DFT results

At the TASK on r2SCAN geometries level, the R3m phase of InGaZnO4 with tungsten impurities occupying 4% of the zinc lattice sites (4.9×10²⁰ per cm³) (Ga and Zn on distinct layers, neutral supercell dopants, host r2SCAN lattice constants, 3m site symmetry, SOC neglected) (remark: not checked against measurements) shows a calculated mean energy of the majority-spin W d level in the gap relative to the VBM of 2.12 eV, a calculated onset of the majority-spin W d-derived gap states above the VBM of 2.11 eV, a calculated upper band edge of the in-gap W d level (majority spin) above the VB edge of 2.12 eV, a filling of the majority-spin W d level in the gap of 100 % and a tungsten share of the majority-spin W d band in the band gap of 71 %.

According to HSE06 on r2SCAN geometries, W_Mg-doped MgZnO2 (Pmc21) at 6.25% site fraction, 1.3×10²¹ W/cm³ (ordered alloy, periodic neutral dopants, undoped r2SCAN lattice, site symmetry m, no SOC) (remark: not checked against measurements; another form is close in energy, and other methods may prefer it) has a calculated mean energy of the majority-spin W d level in the gap relative to the VBM of 2.79 eV, a calculated onset of the majority-spin W d-derived gap states above the VBM of 2.63 eV, a calculated upper band edge of the in-gap W d level (majority spin) above the VB edge of 2.94 eV, a filling of the majority-spin W d level in the gap of 100 % and a tungsten share of the majority-spin W d band in the band gap of 66 %.